Simulation summary

monoclinic Ti4SiSn (No. 12) by r²SCAN -> mean distance from the Si site to its 12 nearest neighbours 2.853 Å